Calculated properties

Task: estimate the rVV10 result for monoclinic vanadium bromide VBr3 in #12.
Answer: formation energy from the elements -1.18 eV per atom
Measurements on VBr3 (BiI3 type, R-3) find a formation enthalpy of -447 kJ/mol.

Q: What does HSE06 give for tetragonal ruthenium nitride Ru2N in #141 (remark: doubtful: it includes the strain energy of another functional's geometry)?
A: The formation energy from the elements is 0.56 eV per atom.

Task: estimate the r2SCAN+D3(BJ) result for monoclinic Sc6S2Se2Te5 in #12.
Answer: formation energy from the elements -1.67 eV per atom

Task: estimate the OFR2 result for hexagonal Zr6RuIn2 intermetallic in #189.
Answer: formation energy from the elements -0.34 eV per atom

Q: What does PET-OMat-S (machine-learned potential) give for Zn2HgS2Te in I-4m2?
A: The formation energy from the elements is -0.44 eV per atom.

Q: What does HSE06 give for YRh2GaSi in P4/nmm?
A: The formation energy from the elements is -1.18 eV per atom.

Q: What does optB88-vdW give for tetragonal lutetium copper sulfide Lu2Cu2S5 in #84 (remark: doubtful: it includes the strain energy of another functional's geometry)?
A: The formation energy from the elements is -1.27 eV per atom.

Task: estimate the BEEF-vdW result for trigonal lanthanum titanium platinum germanide LaTiPt2Ge2 in #164.
Answer: formation energy from the elements -0.91 eV per atom

Q: What does MACE-MPA-0 (machine-learned potential) give for rhombohedral SrMgSSe in #160?
A: The formation energy from the elements is -1.66 eV per atom.

Q: What does r2SCAN+rVV10 give for Cd3Pb2Se4Te in R3m?
A: The formation energy from the elements is -0.53 eV per atom.

Q: What does MS-PBEl give for CaAs in P63/mmc (started as wurtzite)?
A: The formation energy from the elements is -0.58 eV per atom.

Task: estimate the r2SCAN result for monoclinic Ti2PtNi intermetallic in #11.
Answer: formation energy from the elements -0.71 eV per atom

Task: estimate the rMS-RPBEl result for cubic LiMgPtBi intermetallic in #216.
Answer: formation energy from the elements -0.50 eV per atom

Task: estimate the r2SCAN result for Ga3AlNSb3 in R3m.
Answer: formation energy from the elements -0.01 eV per atom

Task: estimate the rev-vdW-DF2 result for trigonal WZr3S4Se2Te2 in #156.
Answer: formation energy from the elements -1.00 eV per atom

Q: What does r2SCAN give for rhombohedral barium tin oxide BaSnO3 in #166?
A: The formation energy from the elements is -2.35 eV per atom.

Task: estimate the HSE06 result for hexagonal U2Ru3Al intermetallic in #194 (remark: doubtful: it includes the strain energy of another functional's geometry).
Answer: formation energy from the elements -0.49 eV per atom

Q: What does HSE06 give for tetragonal calcium platinum nickel phosphide Ca2PtNi3P4 in #115?
A: The formation energy from the elements is -0.84 eV per atom.

Task: estimate the MACE-MPA-0 (machine-learned potential) result for monoclinic Hg2Ge2As3P in #5.
Answer: formation energy from the elements 0.05 eV per atom

Task: estimate the r2SCAN result for monoclinic Ge5S2Se2Te in #12.
Answer: formation energy from the elements -0.09 eV per atom

Q: What does r2SCAN give for orthorhombic ScPt2Pb intermetallic in #63?
A: The formation energy from the elements is -0.86 eV per atom.

Task: estimate the r2SCAN result for hexagonal U3Os2NiAl3 intermetallic in #189 (remark: doubtful).
Answer: formation energy from the elements -0.43 eV per atom

Q: What does rMS-RPBEl give for cubic lithium magnesium platinum arsenide LiMgPtAs in #216?
A: The formation energy from the elements is -0.60 eV per atom.

Q: What does BLYP give for orthorhombic lithium rhodium oxide Li2RhO3 in #71 (remark: doubtful: it includes the strain energy of another functional's geometry)?
A: The formation energy from the elements is -1.54 eV per atom.